Calculated properties

[LAK ΔSCF on r²SCAN geometries] amorphous In-Ga-Zn oxide (In:Ga:Zn = 3:1:2), Zn atom (neighbours O at 1.88, 1.92 and 1.94 Å; H at 1.85 Å; nearest metal Ga at 2.88 Å; 1.85 Å from the defect) at an O vacancy holding one H (charge +1; as H on metal; the missing O was bonded to 1 In and 2 Zn; nearest metals Zn at 1.9 Å, Zn at 2.0 Å, In at 2.1 Å, In at 3.3 Å and Ga at 3.4 Å) (remark: not checked against measurements; a learned potential made the glass; without the cell's charged background, about 0.2 eV higher per unit of positive charge): Zn 2p core-level shift (CLS) from the mean Zn binding energy in the pristine film = 0.42 eV